First-principles data

| Crystal | Symmetry | Case | Method | Result |
|---|---|---|---|---|
| Nb3CaBa2O9 | Cmmm, no. 65 | uniaxial strain ε = +1% along [100] | PET-OMAD-S (machine-learned potential) | volume 13 Å³/atom |
| Zr2BiNaO6 | R3, no. 146 | - | DFT-PBEsol | hole mass (harmonic mean over directions) 2.881 m_e; shear modulus (Hill average) 61.67 GPa; Young's modulus (Hill average) 156.9 GPa; elastic constant C11 218.8 GPa; elastic constant C12 93.11 GPa |